At the DD-PBE0 on HSE06 geometries level, a Hf monovacancy in zircon-type hafnium silicate (Q = +2, S = 1, ~C2) (remark: the state is in doubt) shows a total net spin on hafnium atoms of -0.02 electrons, a total net spin on oxygen atoms of 2.03 electrons and a total net spin on silicon atoms of -0.01 electrons. According to PBEsol on HSE06 geometries, an interstitial Li atom in monoclinic hafnia (#14) (q = 0, S = 1/2, approximately C1 symmetry) (remark: this charge is never the stable one) has a total net spin on hafnium atoms of 0.62 electrons, a total net spin on lithium atoms of 0.01 electrons and a total net spin on oxygen atoms of 0.37 electrons. At the DD-PBE0 on HSE06 geometries level, interstitial N in HfZrO4 (Pc) (polar orthorhombic phase, Hf and Zr in alternate (001) planes, charge +2, spin 1/2, about C1 symmetry) shows a total net spin on hafnium atoms of 0.03 electrons, a total net spin on nitrogen atoms of 0.57 electrons, a total net spin on oxygen atoms of 0.40 electrons and a total net spin on zirconium atoms of 0.00 electrons.